r²SCAN gives Ca$_{2}$SrTe$_{3}$ (P$\bar{3}$m1) a volume of 34.2 Å³/atom.
GGA-PBEsol gives AuGaZr (P$\bar{6}$m2) a volume of 18.1 Å³/atom.
DFT-LDA gives RuO4 (C2/c) (at 3 GPa) a volume of 12.0 Å³/atom.
DFT-LDA predicts that O$_{6}$PdPtTe$_{2}$ (P$\bar{1}$) has a volume of 14.3 Å³/atom.